Calculated properties

| Formula | Symmetry | System | Theory | Remark | Result |
|---|---|---|---|---|---|
| AlAsGaSb | P3m1 | (0001) biaxial strain, ε = -2% | MACE-MPA-0+D3(BJ) (machine-learned potential) | - | energy relative to the unstrained cell 8.701 meV/atom; mean in-plane stress, positive in tension -2.784 GPa |
| LaO6Sc2Y | P-3m1 | (0001) biaxial strain, ε = -1% | PBE | - | energy relative to the unstrained cell 2.290 meV/atom; mean in-plane stress, positive in tension -2.438 GPa |
| CHgK4S | R3m | (0001) biaxial strain, ε = -1% | PBE | - | energy relative to the unstrained cell 0.919 meV/atom; mean in-plane stress, positive in tension -0.501 GPa |
| lead palladium oxide | Imma | ε_[001] = +0.75%, uniaxial | PBE | - | energy relative to the unstrained cell 0.075 meV/atom; uniaxial stress, positive in tension 0.289 GPa |
| GeSi3Sn4 | Pmm2 | under biaxial strain of +2.4% in the (010) plane, other dimensions fixed | PET-OMat-S (machine-learned potential) | - | energy relative to the unstrained cell 11.46 meV/atom; mean in-plane stress, positive in tension 2.586 GPa |
| Mo3N2W | Cm | (001) biaxial strain, ε = -1.5% | PET-OMAD-S (machine-learned potential) | - | energy relative to the unstrained cell 9.968 meV/atom; mean in-plane stress, positive in tension -8.957 GPa |
| ZnTe | F-43m | -1% biaxial strain in the (001) plane | PBEsol | - | energy relative to the unstrained cell 1.412 meV/atom; mean in-plane stress, positive in tension -0.698 GPa |
| indium monotelluride | P6_3/mmc | ε_[11-20] = +1.5%, uniaxial | LDA | - | energy relative to the unstrained cell 1.159 meV/atom; uniaxial stress, positive in tension 0.715 GPa |
| Co3RuSi4 | R3 | ε_[1-100] = +0.5%, uniaxial | SevenNet-0 (machine-learned potential) | - | energy relative to the unstrained cell 0.173 meV/atom; uniaxial stress, positive in tension 0.958 GPa |
| Fe2O3 | R-3c | -4.5% biaxial strain in the (0001) plane, other dimensions held | PBEsol | doubtful | energy relative to the unstrained cell 76.10 meV/atom |
| Ir3Co7 | P3m1 | -0.5% biaxial strain in the (0001) plane | PET-OMat-S (machine-learned potential) | - | energy relative to the unstrained cell 0.887 meV/atom; mean in-plane stress, positive in tension -2.339 GPa |
| CuPt-ordered AlAs2Ga | - | ε_[0001] = -3%, uniaxial | GFN1-xTB (tight binding) | - | energy relative to the unstrained cell 6.106 meV/atom; uniaxial stress, positive in tension -2.846 GPa |
| hexagonal gadolinium oxide | - | ε_[11-20] = -3%, uniaxial | rigid-ion Morse (force field) | - | energy relative to the unstrained cell -6.310 meV/atom; uniaxial stress, positive in tension 3.789 GPa |
| Pb6S3Se2Te | P2/m | ε_[100] = -3%, uniaxial | PET-OMat-S (machine-learned potential) | - | energy relative to the unstrained cell 3.599 meV/atom; uniaxial stress, positive in tension -1.274 GPa |
| AuCuSn2 | R3 | -1% biaxial strain in the (0001) plane | PET-OMAD-S (machine-learned potential) | - | energy relative to the unstrained cell 1.752 meV/atom; mean in-plane stress, positive in tension -1.394 GPa |
| Cd7SSe2Te4 | Cm | -1.6% biaxial strain in the (001) plane | Stillinger-Weber (force field) | - | energy relative to the unstrained cell 3.886 meV/atom; mean in-plane stress, positive in tension -1.268 GPa |